Computed values

DFT-r2SCAN gives an orthorhombic SrPd2Al(010) slab [No. 59] (10.3 Å thin film) (remark: doubtful) a density of states within about 0.2 eV of the Fermi energy of 0.347 states/eV per atom.
DFT-PBEsol gives neutral V_Zr in trigonal Zr3IrGa5 [No. 157] (27-atom supercell, referenced to the pure elements) a formation energy of 2.70 eV.
r²SCAN+rVV10 predicts that a freestanding sheet of monoclinic MnPdO4 [No. 12] (thickness 1 layer) (remark: not the ground state) has an average nearest-neighbor distance ⟨d_NN⟩ of 1.921 Å, a thickness t measured between outermost atomic centres of 1.967 Å, a lattice parameter a of 2.927 Å and a cell length b of 5.108 Å.
GW (G0W0 from HSE06) gives rhombohedral magnesium cyanamide [No. 166] a calculated E_g of 6.68 eV.
DFT-PBEsol gives the (001) surface of MnCo8 [I4/mmm] (3.5 Å film) an electron spin polarization in an energy window around E_F of -63.19 % and a largest local spin magnetic moment μ_spin of 3.663 μB.
DFT-PBEsol predicts that a neutral Ti-on-Sc antisite in LiScTi2O6 [Pmc21] (40-atom cell, from the pure elements) has a formation energy of 2.19 eV.
DFT-HSE06 predicts that a monoclinic Ti2Pt3Zn(100) slab [No. 12] (8.2 Å thin film) has a density of states within about 0.2 eV of the Fermi energy of 0.262 states/eV per atom, an electron spin polarization in an energy window around E_F of 0.42 % and a largest local spin magnetic moment μ_spin of 0.781 μB.
WC gives rutile vanadium dioxide [No. 136] a density of states within about 0.2 eV of the Fermi energy of 0.490 states/eV per atom, an electron spin polarization in an energy window around E_F of 97.02 % and a largest local spin magnetic moment μ_spin of 1.014 μB.